Simulation summary

Within HSE06, diffusion of interstitial Ge in bixbyite scandium oxide (space group Ia-3) (q = 0) is found to have a 3D migration barrier of 1.37 eV.